1. Zr$_{4}$AlC$_{3}$ (P6$_{3}$/mmc), Zr$_\text{i}$ (q = 0) center, 48-atom supercell: HSE06 hybrid DFT DOS near E$_{F}$ (about ±0.4 eV) 0.180 states/eV per atom